Calculated properties

| crystal | case | theory | remark | activation energy for defect diffusion (charge +2, 100–400 °C) [eV] | log10 of the diffusion pre-exponential factor D$_0$ in cm²/s, charge state +2, 100 to 400 °C |
|---|---|---|---|---|---|
| vacant O site in low-density amorphous InGaZnO$_4$ (mass density 4.75 g/cm³) | simulation cell of 168 atoms, sample ID 7 | HISS + transition-state theory with r²SCAN prefactors | a learned potential made the glass; not checked against measurements | 1.68 | -3.3 |